* NiCu5(1 0 0) surface (C2/m), thickness t = 7.5 Å: LDA work function 4.5 eV
* Sc12InAl3 (P4/mmm), Cd substituting for Al (site 2 of 2), 1 in 6: GGA-PBEsol energy of substitution 0.4 eV
* In2Al5GaP6Sb2 (Pm): PET-OMAD-S (machine-learned potential) polycrystalline longitudinal sound velocity 5.399 km s⁻¹, transverse sound velocity v_t of the polycrystalline aggregate 2.908 km s⁻¹, θ_D from elastic constants 337.2 K
* LaGaAl3(1 0 0) surface (I4mm), thickness t = 8.5 Å: LDA density of states within about 0.2 eV of the Fermi energy 0.470 states/eV per atom
* MgCu6O8 (Fm-3m), V_Cu⁰, relative to the pure elements, supercell of 30 atoms: LDA (remark: doubtful: it includes the strain energy of another functional's geometry) formation energy 3.0 eV
* molybdenum diarsenide (C2/m), Se_Mo, 1-in-12 replacement: OFR2 (remark: doubtful: it includes the strain energy of another functional's geometry) energy of substitution 3.2 eV
* HfRuNiSi2(1 0 0) surface (I-4m2), thickness t = 7.6 Å: HSE work function 4.6 eV
* Sc6Se5 (C2/m), (110) surface, 10.8 Å film: MVS density of states within about 0.2 eV of the Fermi energy 0.656 states/eV per atom
* high-pressure clinoenstatite (MgSiO3) (C2/c), As substituting for Si, 1 in 8: HSE12 computed ε(lowest unoccupied) − ε(highest occupied) 2.583 eV, total spin magnetic moment of the cell 1 μB, maximum spin magnetic moment on a single atom 0.265 μB
* ordered ZnSe0.6Te0.4 (R3m): HSEsol computed electronic band gap 1.3 eV
* Mn2Zr2CGe2(1 0 0) surface (I4/mmm), thickness t = 3.8 Å: MACE-MPA-0 (machine-learned potential) surface energy σ 1.7 J/m2
* ordered Li2S0.5Se0.5 (P4/mmm): PET-OMat-S+D3(BJ) (machine-learned potential) (remark: without LO-TO splitting) top zone-centre optical mode 501 cm^-1